HISS run on trigonal InBaLiCl6 (11-20) in P312, 6.6 Å thick film finished: electron affinity (EA) = 3.5 eV
r2SCAN meta-GGA run on L12 Pt3Co finished: N(E) within ~0.4 eV of E_F = 0.800 states/eV per atom, spin polarization P close to the Fermi level = -18.90 %, maximum local spin moment = 2.236 μB; vs measured: ordered moment 1.64 μB (Cu3Au type, for Co, atomically ordered)
DFT (PBEsol) run on rhombohedral CoIr4 (0001) in R-3m, 10.8 Å thick film finished: net magnetization = 0.3 μ_B/atom
DFT (PBEsol) run on tetragonal Na2FrSbS4 (100) in I-42m, 7.3 Å thick film finished: surface energy σ = 0.2 J/m^2